First-principles data

With DFT-PBEsol, we obtain for Cd7S2Se3Te2 [R3m, No. 160] a lowest optical phonon frequency at Γ (imaginary shown as negative) of 17.48 1/cm.